DFT results

| compound | space group | system | theory | E_surf [J m-2] |
|---|---|---|---|---|
| CaY7Ag2GeSi6As3 | Cm | (42-1) slab | r2SCAN | 0.93 |